Task: estimate the PBE+D3(BJ) result for the (110) surface of Si2N2O (space group Cmc21) (9.4 Å film) (remark: doubtful: it includes the strain energy of another functional's geometry).
Answer: surface energy per unit area 2.04 J/m2

Q: What does HSE06@PBE give for SnGeS4 (space group P2/m)?
A: The computed minimum direct energy gap is 1.762 eV.

Task: estimate the GGA-PBEsol result for PNbO4 (space group Pna21).
Answer: ΔHf -2.21 eV per atom

Task: estimate the LAK result for the (110) NbNO surface (space group I41md) (7.0-Å-thick slab).
Answer: electron affinity χ 4.35 eV